compound & space group & functional & result \\
\hline
Cs$_{6}$H$_{3}$Br$_{2}$Cl & C2/m & DFT-HSE06 & calculated E$_{g}$^dir 4.16 eV; calculated band gap with SOC 4.09 eV \\
orthorhombic Sr2Ge & Pnma & DFT-r2SCAN & Ge-site V$_{zz}$ 0.84 ×10²¹ V/m²; electric field gradient asymmetry η at the germanium nucleus 0.38; magnitude of C$_{Q}$(Ge) 3.99 MHz; highest Ge NQR frequency 0.658 MHz \\
Ta$_{5}$Pt & C2/m & DFT-r2SCAN & bulk modulus B$_{0}$ 226 GPa \\
Ta$_{3}$Ru$_{4}$Sn & Pmmm & DFT-r2SCAN & V/N 15.9 Å³/atom \\
AgAlSiO$_{4}$ & I-4 & DFT-HSE06 & calculated energy gap 4.06 eV \\
Hf$_{2}$PdPt$_{5}$ & Pbam & DFT-r2SCAN & 5d-projected electron count per Hf site in the occupied bands 2.8; barycentre of the filled part of the Hf 5d band referenced to the Fermi energy -4.67 eV; 4d-projected electron count per Pd site in the occupied bands 9.2; barycentre of the filled part of the Pd 4d band referenced to the Fermi energy -4.18 eV; 5d-projected electron count per Pt site in the occupied bands 9.0; barycentre of the filled part of the Pt 5d band referenced to the Fermi energy -4.47 eV \\
LaAg$_{2}$Zn$_{2}$ & I4/mmm & DFT-r2SCAN & 5d-projected electron count per La site in the occupied bands 2.4; barycentre of the filled part of the La 5d band referenced to the Fermi energy -2.02 eV; 4f-projected electron count per La site in the occupied bands 0.2; barycentre of the filled part of the La 4f band referenced to the Fermi energy -1.41 eV; 4d-projected electron count per Ag site in the occupied bands 9.8; barycentre of the filled part of the Ag 4d band referenced to the Fermi energy -5.27 eV \\
Mg$_{3}$Al & I4/mmm & DFT-r2SCAN & Al-site V$_{zz}$ 0.60 ×10²¹ V/m²; electric field gradient asymmetry η at the aluminum nucleus 0.00; magnitude of C$_{Q}$(Al) 2.14 MHz; highest Al NQR frequency 0.642 MHz \\